DFT results

r²SCAN gives TiNb₂Ge₂ in Pmc2₁, no. 26 a formation energy from the elements of -0.61 eV atom⁻¹.
r²SCAN predicts that SrMg₂N₂ in P-3m1, no. 164 has a formation energy from the elements of -0.87 eV atom⁻¹.
r²SCAN gives Li2ZnSiS4 in Pmn21 a formation energy from the elements of -1.17 eV atom⁻¹.
r2SCAN+rVV10 predicts that LiTl₃F₄ in Cmm2, no. 35 has a formation energy from the elements of -2.13 eV atom⁻¹.